crystal	case	functional	remark	result
an isolated pair of neutral Ba and Ta atoms	lowest electronic state found, classical scattering by the repulsive part of the potential, Ba striking Ta at rest, by laboratory energy	scalar-relativistic r2SCAN	not checked against measurements	nuclear stopping cross section (at 176 eV) 499 eV Å²; nuclear stopping cross section (at 528 eV) 972 eV Å²; nuclear stopping cross section (at 1759 eV) 1860 eV Å²; nuclear stopping cross section (at 5277 eV) 3130 eV Å²
monoclinic ZrO2	native O interstitial, charge -1, spin 1/2, about C1 symmetry, nucleus: O with 3 Zr at 2.05 to 2.16 Å, 2.52 Å from the atom with the most spin	DFT-HSE06	this charge is never the stable one	isotropic ¹⁷O hyperfine coupling a -8.45 MHz; axial ¹⁷O hyperfine coupling b (A∥ = a + 2b) -5.85 MHz; net spin on the atom (in its Voronoi cell) 0.032 electrons; net s spin on the atom (in its PAW sphere) 0.001 electrons; net p spin on the atom (in its PAW sphere) 0.028 electrons
TiO2 anatase	(001) film at +3% biaxial strain, space group P41212, the ideal anatase cell's axes a ≤ b	DFT (LDA)	the same calculation in PBEsol on the r2SCAN+rVV10 structure missed its lab check	optical permittivity along a 6.91; optical permittivity along b 6.91; optical permittivity along c 6.49
Rh_3/SiO2(101) (α-cristobalite, 2.4 OSiMe3 nm⁻², 2.4 OH nm⁻²)	lowest form found, unreacted with the surface	DFT-PBEsol	the same calculation in r2SCAN+rVV10 missed its lab check; may include a change of the surface itself; an atom lies within the surface; rests on an intact structure that is metastable against reacting with the surface; a cluster changed between flat and heaped in this method; the flat form isn't level	energy per atom relative to the bulk metal 3.39 eV; binding energy per atom against free atoms (positive if bound) 3.28 eV
V_O in a stack of (010) m-ZrO2 between (001) TiN electrodes	2.0 Å from the electrode's outer plane at interface 1, at a site bonded to 1 Ti + 2 Zr, 9.2×10¹³ per cm²	DFT-HSE06	one site in one model; only its sign was checked against measurements	shift of the electron barrier (positive if the effective work function rises) -0.07 eV
otherwise H-terminated Si(110)	band of the Si-H stretch of SiH bonded to Ge and two Si (one mode per cell) at the reacting site after the step SiH4(g) → SiH3* + H* (at two bonded surface atoms (bare Ge and bare Ge)), 1.3 nm² cell	rev-vdW-DF2	the product may have lower forms	mean length of the stretching bonds 1.507 Å
gas-phase reaction WCp2H2 + HF → WCp2HF + H2	-	CCSD(T)//PBE0-D3(BJ)	not checked against measurements; the barrier from the reactants' complex may be much higher	activation enthalpy at 298 K (one step, from separated reactants) 176.0 kJ/mol
CH3CH(CH2)OH* → CH3CH(CH)OH* + H* on Rh(111)	-	optB88-vdW//rev-vdW-DF2	the same calculation in rev-vdW-DF2 missed its lab check	activation barrier from the adsorbed reactant 0.45 eV
H_O (one H on an O site) in amorphous In-Ga-Zn oxide with In:Ga:Zn = 1:3:6	-	HSE06 (relaxed in HSE06)	a learned potential made the glass; not checked against measurements	standard deviation over sites of the lowest single-hop barrier (charge +1, from H on metal to a hydroxyl) 0.32 eV; standard deviation over sites of the lowest single-hop barrier (charge +1, H moves among the metals) 0.57 eV
reaction Ir(CH2CHCH2)3(g) + 9/2 N2H4(g) → Ir(s) + 9 HCN(g) + 12 H2(g)	-	ωB97M(2) with measured sublimation enthalpies	the same calculation in ωB97M-V missed its lab check	reaction enthalpy at 298 K 6.41 eV
gas-phase dissociative electron attachment e⁻ + Sn(CH2SiMe3)Cl3 → Sn(CH2SiMe3)Cl2⁻ + Cl	-	ωB97M-V//ωB97X-D3(BJ)	not checked against measurements	thermochemical threshold energy at 0 K 0.59 eV
amorphous HfO2 on amorphous SiO2 (model 2)	Hf atom (bonded to 7 O at 1.99 to 2.45 Å; 0.6 Å into the amorphous HfO2 from the interface) in a stack	PBEsol ΔSCF on HSE06 geometries	atoms' shifts narrowly missed their lab check; one small model of the interface; the frozen core made Hf's shifts 21% too large in test molecules	core-level Hf 4f binding-energy shift (relative to the mean line inside the amorphous HfO2) 0.42 eV; initial-state part of the Hf 4f shift (relative to the mean line inside the amorphous HfO2) 0.27 eV; final-state (screening) part of the Hf 4f shift (relative to the mean line inside the amorphous HfO2) 0.15 eV
N_O in a-InGaZnO4	at an O site originally bonded to Zn at 1.97 Å, Ga at 2.01 Å, In at 2.11 Å, In at 2.54 Å	DFT-HSE06	a learned potential made the glass; not checked against measurements, and a related check on crystals missed; a single hole may be bound too weakly; one site in one model	effective correlation energy U 0.23 eV
bare, unpassivated NiSi(010) (space group No. 62, Pnma setting, b shortest)	Cl atom (bonded to Si, and to Ni of the surface; one of 2 alike) of intact adsorbed SiH2Cl2, coverage 0.89 per nm²	r2SCAN+rVV10	the thin slab distorts; the surface is metastable, as it has a lower form; at best metastable, as a reacted form is lower	bond length Cl-Si 2.29 Å; bond length Cl-Ni (to the surface) 2.33 Å; height above the adsorbate-free surface's top heavy atom 2.3 Å
amorphous oxide with a metal composition of In:Ga:Zn = 3:2:1	O atom (bonded to 1 In, 2 Ga and 1 Zn; 3.18 Å from the defect) at an O vacancy (charge 0; the missing O was bonded to 2 In and 2 Ga; nearest metals In at 1.9 Å, Ga at 2.2 Å, In at 2.3 Å, Ga at 2.4 Å and In at 2.9 Å)	DFT-r2SCAN	not checked against measurements; a learned potential made the glass; with the core hole its sign may differ	initial-state O 1s binding-energy shift (relative to its element's mean in the defect-free film) -0.57 eV; initial-state O 1s binding-energy shift (relative to the same atom without the defect) 0.03 eV
amorphous oxide with a metal composition of In:Ga:Zn = 2:1:2	O atom (neighbours Zn at 1.95 Å (which has 3 O), Zn at 1.99 Å (4 O), In at 2.07 Å (4 O); 2.84 Å from the defect) at an O vacancy holding one H (charge +1; as H on metal; the missing O was bonded to 1 In, 1 Ga and 2 Zn; nearest metals Zn at 2.0 Å, Zn at 2.0 Å, Ga at 2.2 Å, In at 2.9 Å and Zn at 3.1 Å)	HSE06 on r2SCAN geometries	such values missed their lab check; a learned potential made the glass; includes a lasting rearrangement of the glass	quadrupole coupling C_Q of ¹⁷O 2.17 MHz; field-gradient asymmetry η 0.75